Simulation summary

- β-Si3N4(0001) with NH2 and NH coverages of 6.0 and 6.0 nm⁻², band of the bend of NH bonded to two Si (mixed with the antisymmetric Si-N stretch of NH bonded to two Si; the higher in wavenumber of 2 such; one mode per cell) at the reacting site before the step N-HfCl(NH2)2* + NH3 → N-Hf(NH2)3* + HCl (earlier: HfCl4 binds at N-H and loses Cl as HCl, then NH3 replaces the grafted group's Cl with NH2, releasing HCl (twice)), 1.5 nm² supercell: PBEsol (remark: not checked against measurements) IIR per cell (E ⊥ surface) 3.7 km/mol
- adsorbate-free Ta (110) facet, surface Ta atom (bonded to 10 Ta, and to O of the adsorbate; level with the adsorbate-free surface's top heavy atom; one of 4 alike) beside intact adsorbed Mo(CO)6, adsorbed at an areal density of 0.81/nm²: PBEsol ΔSCF on r2SCAN+rVV10 geometries (remark: its lab check passed, but had no case like this) Ta 4f7/2 binding energy (referenced to the Fermi level, calibrated to one measured line) 22.15 eV, tantalum 4f7/2 core-electron binding energy shift (ΔCEBE) from the same level in the substrate 0.58 eV